Calculated properties

C15H15NO4S [P-1] | r2SCAN with spin–orbit coupling | valence spin splitting 0.00 meV | valence spin splitting coefficient α 0.00 eV Å | conduction spin splitting 0.00 meV | conduction spin splitting coefficient α 0.00 eV Å
YPm2Na3Se6 [C2/m] | DFT-HSE06 (remark: 4f levels left out) | calculated band gap 2.57 eV
RaLa3Ni2O8 [Amm2] | DFT-HSE06 | calculated least direct gap 1.37 eV | calculated band gap with spin-orbit coupling 1.32 eV
RhSrAsF [P4/nmm] | DFT-HSE06 | sizes of the largest moments within atomic spheres (Rh) 0.33 μB
alpha-FeP4 | DFT-r2SCAN | elastic constant (C44) 151 GPa | elastic constant (C55) 142 GPa | elastic constant (C66) 145 GPa | elastic constant (C15) -1.9 GPa | elastic constant (C25) 13.1 GPa | elastic constant (C35) -7.9 GPa
Ge3Se4 [C2/m] | DFT-r2SCAN | interband ε2 (3 eV) 14 | interband ε2 (5 eV) 10
Y2CF [P2/m] | DFT-r2SCAN | elastic constant (C11) 165 GPa | elastic constant (C12) 53.5 GPa | elastic constant (C13) 52.7 GPa | elastic constant (C22) 185 GPa | elastic constant (C23) 55.1 GPa | elastic constant (C33) 188 GPa
Zn2Rh2La3Si4 [Immm] | DFT-r2SCAN | states at the Fermi level per eV per atom of its element (La 5d) 0.91 | states at the Fermi level per eV per atom of its element (La 4f) 0.071 | states at the Fermi level per eV per atom of its element (Rh 4d) 0.41 | states at the Fermi level per eV per atom of its element (Zn 3d) 0.013 | states at the Fermi level per eV per atom of its element (Si 3p) 0.22
InZn2Ag7Sb2 [Cmmm] | DFT-r2SCAN | mean Bader charge (Ag) -0.10 e | mean Bader charge (Zn) 0.32 e | mean Bader charge (In) 0.45 e | mean Bader charge (Sb) -0.18 e
NiNa4SeO6 [C2] | r2SCAN+U | volume 10.7 Å³/atom
ScY3O4Br4 [Amm2] | r2SCAN+rVV10 | electron mass (along c) 2.4 m_e | electron mass (along a) 3.1 m_e | electron mass (along b) 5.4 m_e
PdCaSr3 [C2/m] | DFT-r2SCAN | states at the Fermi level 0.62 per eV per atom
Au4Y3Si4 [Immm] | DFT-r2SCAN | mean Bader basin volume (Y) 15.7 Å³ | mean Bader basin volume (Au) 25.0 Å³ | mean Bader basin volume (Si) 17.4 Å³
Ga4PtRh [P4/mmm] | DFT-r2SCAN | volume 17.0 Å³/atom
ZrTa2Nb3 [P4/mmm] | DFT-r2SCAN | resistivity times mean free path along worst axis 9.63 ×10⁻¹⁶ Ω m²
Al2CaSe2S2 [Cccm] | GW (G₀W₀@r2SCAN) | calculated least direct gap 5.14 eV | quasiparticle weight at valence top 0.79 | quasiparticle weight at conduction bottom 0.82 | calculated band gap with spin-orbit coupling 4.99 eV | calculated least direct gap with spin-orbit coupling 5.10 eV